Computed values

Rb2KAt3 (P-3m1) was studied in TM, where its average electron effective mass equals 0.28 m₀.
Within LDA, In2Si4O11 (P-1) is found to have an average electron effective mass of 0.58 m₀.
ordered MgS0.6Se0.4 (Cm) was studied in optB88-vdW+U, where its average electron effective mass equals 0.23 m₀.
Zr2Pt2GeSi (R3m) was studied in PBEsol, where its average electron effective mass equals 1.13 m₀.
K2NaBi (P63/mmc) was studied in r2SCAN+D3(BJ)-ATM, where its average electron effective mass equals 0.10 m₀.
BiSbSTe2 (Cm) was studied in rVV10 (remark: doubtful: the gap is so narrow that the bands may be inverted), where its average electron effective mass equals 0.16 m₀.
Within r2SCAN, Ga2SSe2 (Cm) is found to have an average electron effective mass of 0.20 m₀.
Within r2SCAN+SOC, Hg3AsClI2 (Pm) is found to have an average electron effective mass of 0.10 m₀.
SrCaO2 (R-3m) was studied in LAK, where its average electron effective mass equals 0.55 m₀.
Within PBEsol, RbTaN2 (R-3m) is found to have an average electron effective mass of 0.43 m₀.
RbK4AuP2 (R-3m) was studied in PBEsol, where its average electron effective mass equals 0.26 m₀.
Bi3AsS3Te3 (Pm) was studied in r2SCAN+D3(BJ)-ATM, where its average electron effective mass equals 0.35 m₀.
MgLaAgP2 (P3m1) was studied in LDA, where its average electron effective mass equals 0.47 m₀.
Within HSE06, Mg4MnSe2Te3 (Imm2) (remark: not the ground state) is found to have an average electron effective mass of 0.18 m₀.
Within r2SCAN, Rb2MgGeTe4 (I-42m) is found to have an average electron effective mass of 0.43 m₀.
Within LAK, Ba2HgP2 (I4/mmm) is found to have an average electron effective mass of 0.47 m₀.
Within PBEsol+U, VTlF3 (Pm-3m) is found to have an average electron effective mass of 0.42 m₀.
In3AlGaSb5 (Cm) was studied in r2SCAN, where its average electron effective mass equals 0.03 m₀.
Au3TaSe2Te2 (Cmm2) was studied in LDA, where its average electron effective mass equals 0.22 m₀.
Within TASK, chalcopyrite ZnSiN2 is found to have an average electron effective mass of 0.36 m₀.
Ga3AlP3N (R3m) was studied in r2SCAN, where its average electron effective mass equals 0.17 m₀.
Sc2GeO5 (Cmc21) was studied in r2SCAN, where its average electron effective mass equals 0.67 m₀.
Within r2SCAN+D3(BJ)-ATM, MgCdH2O2F2 (Pm) is found to have an average electron effective mass of 0.45 m₀.
Within AM05, Rb2HfCl4Br2 (I4/mmm) (remark: doubtful) is found to have an average electron effective mass of 1.54 m₀.